Computed values

According to r2SCAN+rVV10, Rh7Ir2 (01-13) (P-3m1) has a surface energy of 2.75 J/m2.